Calculated properties

Q: What does SevenNet-l3i5 (machine-learned potential) give for Mg<sub>6</sub>GaSn (P4/mmm, tetragonal)?
A: The volume is 21.7 Å³/atom.

Q: What does N12 give for Mo<sub>3</sub>Rh<sub>5</sub> (Amm2, orthorhombic)?
A: The volume is 14.2 Å³/atom.

Task: estimate the r2SCAN+D3(BJ)-ATM result for BaO (P6<sub>3</sub>mc, hexagonal).
Answer: volume 24.1 Å³/atom

Task: estimate the DFT (LDA) result for Y<sub>3</sub>PdHg<sub>2</sub> (P-3m1, trigonal).
Answer: volume 22.6 Å³/atom

Q: What does DFT-r2SCAN give for Ni<sub>2</sub>CuAl (P4/mmm, tetragonal)?
A: The volume is 11.2 Å³/atom.

Task: estimate the DFT-PBEsol result for NaIn<sub>2</sub>I<sub>3</sub> (Immm, orthorhombic) ((010) biaxial strain, ε = -3%).
Answer: volume 35.6 Å³/atom

Q: What does DFT (LDA) give for MgHgTe<sub>2</sub> (P-4m2, tetragonal)?
A: The volume is 32.9 Å³/atom.

Q: What does r2SCAN+rVV10 give for BeCd<sub>3</sub>S<sub>2</sub>Se<sub>2</sub> (R3m, rhombohedral)?
A: The volume is 19.4 Å³/atom.

Task: estimate the DFT-PBEsol result for Ca2NCl (R-3m).
Answer: volume 18.5 Å³/atom

Q: What does PET-OMAD-S+D3(BJ) (machine-learned potential) give for Cd<sub>5</sub>Se<sub>3</sub>Te<sub>2</sub> (Imm2, orthorhombic) ((010) biaxial strain, ε = +0.8%)?
A: The volume is 29.6 Å³/atom.

Q: What does DFT-r2SCAN give for La<sub>2</sub>PdPtIn<sub>2</sub>Ga<sub>4</sub> (C222, orthorhombic)?
A: The volume is 21.0 Å³/atom.

Q: What does r2SCAN+SOC give for Zn<sub>3</sub>Pb<sub>3</sub>Se<sub>5</sub>Te (P3m1, trigonal)?
A: The volume is 30.7 Å³/atom.

Task: estimate the HSEsol result for Sr<sub>2</sub>Cr<sub>3</sub>As<sub>2</sub>O<sub>2</sub> (I-4m2, tetragonal).
Answer: volume 16.4 Å³/atom

Task: estimate the DFT-PBEsol result for V<sub>3</sub>Ta<sub>2</sub>TiC<sub>6</sub> (P4mm, tetragonal).
Answer: volume 9.8 Å³/atom

Q: What does r2SCAN+rVV10+SOC give for MgHgC<sub>4</sub>N<sub>4</sub>S<sub>4</sub> (I-4, tetragonal) (remark: doubtful: it relaxed to a cell whose proportions differ from the given one's by over 8%)?
A: The volume is 18.6 Å³/atom.

Task: estimate the DFT-r2SCAN result for CrCo<sub>5</sub> (P4/mmm, tetragonal).
Answer: volume 10.9 Å³/atom

Q: What does r2SCAN+SOC give for stannite Ag<sub>2</sub>CdSnS<sub>4</sub>?
A: The volume is 24.6 Å³/atom.

Q: What does PET-MAD-S 1.6+D3(BJ) (machine-learned potential) give for BaCaBeSb<sub>2</sub> (Cmc2<sub>1</sub>, orthorhombic) (pressure: 1 GPa)?
A: The volume is 28.7 Å³/atom.

Q: What does SevenNet-l3i5 (machine-learned potential) give for MgScCu<sub>2</sub> (Fm-3m, cubic)?
A: The volume is 16.1 Å³/atom.

Q: What does PET-OMAD-S (machine-learned potential) give for Cd<sub>4</sub>MgS<sub>4</sub>Se (R3m, rhombohedral) ((11-20) biaxial strain, ε = +2.4%)?
A: The volume is 25.5 Å³/atom.

Q: What does DFT-PBEsol give for CsRbOsO<sub>2</sub>F<sub>4</sub> (Cm, monoclinic)?
A: The volume is 17.7 Å³/atom.

Q: What does MS1 give for Ag<sub>2</sub>HgGeTeSSe<sub>2</sub> (P1, triclinic)?
A: The volume is 27.2 Å³/atom.

Task: estimate the WC result for NbPdGe (P-6m2, hexagonal).
Answer: volume 15.6 Å³/atom

Q: What does DFT-r2SCAN give for Ag<sub>2</sub>GaBSeS<sub>3</sub> (P1, triclinic)?
A: The volume is 19.5 Å³/atom.